cubic SrBaNaO6At (F-43m, no. 216) by DFT (r2SCAN) → V/N 14.8 Å3/atom
monoclinic V2MnS6 (C2/m, no. 12) by rVV10 → V/N 17.8 Å3/atom
ZnPbSi (F-43m) by TM → V/N 22.6 Å3/atom
Sc3MoN4 (P2/c) by PET-OMAD-S (machine-learned potential) → V/N 10.6 Å3/atom